Calculated properties

Li2TiS3 [C2/m] was studied in TASK, where its theoretical difference between the minimum direct gap and the fundamental gap with the TASK functional equals 0.17 eV.